Simulation summary

Q: What does r2SCAN on HSE06 geometries give for a C(Si) center in alpha-quartz SiO2 (charge -1, spin 1/2, about C1 symmetry, nucleus: O with 2 Si at 1.60 to 1.61 Å, 3.78 Å from the atom with the most spin) (remark: this charge is never the stable one)?
A: The ¹⁷O quadrupole coupling constant is -5.58 MHz and the atomic spin population (Voronoi partitioning) is 0.004 electrons.